{"formula": "Tm3Pd4Ge4(114) surface", "sg": "Immm, No. 71", "xc": "DFT (r2SCAN)", "work function Φ [eV]": 4.03}
{"formula": "Cu5Au3(110) surface", "sg": "Cmmm, No. 65", "xc": "RPBE", "work function Φ [eV]": 4.56}
{"formula": "ordered Hf0.5Zr0.5N(10-14) surface", "sg": "R-3m, No. 166", "xc": "DFT (PBEsol)", "work function Φ [eV]": 2.33}
{"formula": "Ti3Pd7(111) surface", "sg": "C2/m, No. 12", "xc": "DFT (r2SCAN)", "work function Φ [eV]": 4.03}
{"formula": "Sc2CS(10-14) surface", "sg": "R-3m, No. 166", "xc": "DFT (r2SCAN)", "work function Φ [eV]": 4.03}
{"formula": "Ta2NbIr(110) surface", "sg": "Fm-3m, No. 225", "xc": "DFT (r2SCAN)", "work function Φ [eV]": 4.60}
{"formula": "V2Mo13", "sg": "P-1", "case": "(012) surface", "xc": "DFT (r2SCAN)", "work function Φ [eV]": 3.79}
{"formula": "YZrRu2", "sg": "P4/mmm", "case": "(114) surface", "xc": "r2SCAN+rVV10", "work function Φ [eV]": 3.47}
{"formula": "BaAl4(100) surface", "sg": "I4/mmm, No. 139", "xc": "DFT (r2SCAN)", "work function Φ [eV]": 3.42}
{"formula": "AgCu2AsTe4", "sg": "I-42m", "case": "(102) surface", "xc": "r2SCAN+rVV10", "work function Φ [eV]": 5.27}
{"formula": "beta-NbPd3(011) surface", "sg": "Pmmn, No. 59", "xc": "DFT (r2SCAN)", "work function Φ [eV]": 4.65}
{"formula": "Th2Ni5B4(111) surface", "sg": "C2/m, No. 12", "case": "nonmagnetic calculation", "xc": "DFT (r2SCAN)", "work function Φ [eV]": 4.29}
{"formula": "Ni2As(130) surface", "sg": "Cmc21, No. 36", "case": "nonmagnetic calculation", "xc": "DFT (r2SCAN)", "work function Φ [eV]": 4.85}
{"formula": "Zr3Cd(111) surface", "sg": "Pm-3m, No. 221", "xc": "r2SCAN+rVV10", "work function Φ [eV]": 4.15}
{"formula": "Sc2OsRh", "sg": "Fm-3m", "case": "(111) surface", "xc": "DFT (PBEsol)", "work function Φ [eV]": 3.83}
{"formula": "BaPtBi(0001) surface", "sg": "P-6m2, No. 187", "xc": "r2SCAN+rVV10", "work function Φ [eV]": 1.88}